Computed values

Calculations on La₂MnGe₃ [Pmm2] with DFT (r2SCAN) yield a net spin moment of 0.58 Bohr magnetons per atom.

With r2SCAN+U, we obtain for Sr₂YCu₂AlO₇ [Ima2] a net spin moment of 0.00 Bohr magnetons per atom.

Calculations on Ce₃CuSnS₇ [P6₃] with DFT (r2SCAN) yield a net spin moment of 0.25 Bohr magnetons per atom.

With DFT (r2SCAN), we obtain for Ti5Ge [Cmmm] a net spin moment of 0.00 Bohr magnetons per atom.